Calculated properties

Within r²SCAN, a (11-20)-oriented surface of YScInN3 (yttrium scandium indium nitride) (P3m1, #156) (film thickness 8.4 Å) is found to have a surface energy σ of 2.27 J/m2.
Within PET-MAD-S 1.6 (machine-learned potential), a (101)-oriented surface of CuAl2-type RhZr2 (film thickness 10.5 Å) is found to have a surface energy σ of 1.86 J/m2.
A (010)-oriented surface of Sr3P4 (strontium phosphide) (Fdd2, #43) (film thickness 8.6 Å) was studied in rSCAN (remark: doubtful: it includes the strain energy of another functional's geometry), where its surface energy σ equals 0.59 J/m2.
Within PBE, a (001)-oriented surface of RuNiGe2 (ruthenium nickel germanide) (P2_1, #4) (film thickness 14.2 Å) (remark: doubtful: it includes the strain energy of another functional's geometry) is found to have a surface energy σ of 1.82 J/m2.